DFT-r2SCAN run on RbC2O2 (C2/m, No. 12) (remark: doubtful: it relaxed to a cell whose proportions differ from the given one's by over 8%) finished: ΔEf = -1.15 eV atom⁻¹
DFT-r2SCAN run on RuAg2Br6 (Fm-3m, No. 225) (remark: not the ground state) finished: ΔEf = -0.31 eV atom⁻¹
DFT-r2SCAN run on BaCaV2Ni2Sb4 (C222) finished: ΔEf = -0.48 eV atom⁻¹
rVV10 run on TaRh2B4 (Immm) (remark: doubtful: it includes the strain energy of another functional's geometry) finished: ΔEf = -0.42 eV atom⁻¹
DFT-r2SCAN run on InCsSe2 (C2/c, No. 15) finished: ΔEf = -1.12 eV atom⁻¹
DFT-HSE06 run on SrZnP (C2/m) finished: ΔEf = -0.83 eV atom⁻¹
mBEEF run on copper(I) perrhenate (I-4, No. 82) finished: ΔEf = -1.40 eV atom⁻¹
rSCAN run on Al6PdSc2 (P-3m1, No. 164) (remark: doubtful: it includes the strain energy of another functional's geometry) finished: ΔEf = -0.54 eV atom⁻¹
DFT (LDA) run on Nb3SeTe8 (C2/m) (remark: doubtful: it includes the strain energy of another functional's geometry) finished: ΔEf = -0.24 eV atom⁻¹
DFT-PBEsol run on LuAsS2 (Cm) finished: ΔEf = -1.25 eV atom⁻¹
RPA@r2SCAN run on RhYTe (F-43m, No. 216) finished: ΔEf = -1.18 eV atom⁻¹
SCAN run on GaIn2NaBr4 (P2/m, No. 10) (remark: doubtful: it includes the strain energy of another functional's geometry) finished: ΔEf = -1.01 eV atom⁻¹
DFT-HSE06 run on CuRh2Si2 (P4/mbm, No. 127) finished: ΔEf = -0.75 eV atom⁻¹
DFT (LDA) run on Al2SSe2 (Imm2, No. 44) (remark: doubtful: it includes the strain energy of another functional's geometry) finished: ΔEf = -0.91 eV atom⁻¹
DFT-PBEsol run on In2CdBa2O6 (C2/m, No. 12) finished: ΔEf = -1.67 eV atom⁻¹
vdW-DF3-opt1 run on Cs2NaTaSe4 (I-42m) finished: ΔEf = -1.12 eV atom⁻¹